* BaSrCaMgSi2O8 [P3m1], under uniaxial strain of +3% in the [0001] direction: PET-OMAD-S (machine-learned potential) E_strained − E_unstrained 7.223 meV/atom, longitudinal stress in uniaxial tension (+) or compression (−) 5.806 GPa
* WMoSe3Te, nanosheet, uniaxial ε = -0.75% along the shortest lattice translation: Stillinger-Weber (force field) E_strained − E_unstrained 0.614 meV/atom, uniaxial membrane stress (negative in compression) -0.805 N/m
* w-BN [P63mc], -2.4% biaxial strain in the (0001) plane: PBE E_strained − E_unstrained 25.26 meV/atom, mean in-plane normal stress in the tension-positive convention -28.24 GPa
* ZrNbW2N4 [Pmm2], -0.5% equibiaxial strain in (001): PET-OMat-S (machine-learned potential) E_strained − E_unstrained 0.964 meV/atom, mean in-plane normal stress in the tension-positive convention -2.878 GPa